{"compound": "Pb5Mg2O12", "space_group": "C2/m, no. 12", "method": "r2SCAN+rVV10", "cell volume per atom [Å^3/atom]": 14.1}
{"compound": "PbSb2O6-type calcium metaantimonate", "method": "r2SCAN", "formation energy per atom [eV atom⁻¹]": -2.07}